Q: What does HISS give for the Pb5SSe3Te (100) surface [I4mm, #107] (8.7 Å thick film)?
A: The theoretical lowest direct bandgap is 1.703 eV.

Q: What does r2SCAN give for the Ca4N2BrI (11-20) surface [R-3m, #166] (9.3 Å thick film)?
A: The theoretical lowest direct bandgap is 1.504 eV.

Task: estimate the HSE06 result for dicalcium silicate [C2/c, #15].
Answer: theoretical lowest direct bandgap 6.209 eV

Q: What does HISS give for the (010) surface of Ba3SiI2 [Fddd] (3.5 Å film)?
A: The theoretical lowest direct bandgap is 0.986 eV.